{"formula": "Pt2RhTi", "sg": "#123", "xc": "r2SCAN", "interband imaginary permittivity ε″ at 0.5 eV": 10, "interband imaginary permittivity ε″ at 0.75 eV": 29, "interband imaginary permittivity ε″ at 1 eV": 36, "interband imaginary permittivity ε″ at 1.25 eV": 36, "interband imaginary permittivity ε″ at 1.5 eV": 34, "interband imaginary permittivity ε″ at 2 eV": 46}
{"formula": "RhAlLa2O6", "sg": "#225", "xc": "r2SCAN", "electron density-of-states effective mass [m_e]": 1.7, "effective density of states in the conduction band at 300 K [cm^-3]": 5.3e+19, "energy difference between the first and second conduction bands [eV]": 1.03, "hole effective mass [m_e]": 2.1, "m*_DOS,h [m_e]": 11, "effective density of states for holes at T = 300 K [cm^-3]": 9.1e+20}